At the ωB97X-D3(BJ) level, the gas-phase oxidative addition CuCp + HI → CuHCpI shows a Hirshfeld charge on the Cu in the first reactant of 0.42 e, a I-H distance (reacting bond in the second reactant) of 1.61 Å, a I-H Mayer bond order (reacting bond in the second reactant) of 0.99 and a Hirshfeld charge on the I in the second reactant of -0.06 e.

According to ωB97X-D3(BJ), the vapor-phase conversion of CuCl into CuH(GeH$_{3}$)Cl via GeH$_{4}$ oxidative addition has a Hirshfeld charge on the Cu in the first reactant of 0.42 e, a Ge-H distance (reacting bond in the second reactant) of 1.53 Å, a Ge-H Mayer bond order (reacting bond in the second reactant) of 0.96 and a Hirshfeld charge on the Ge in the second reactant of 0.24 e.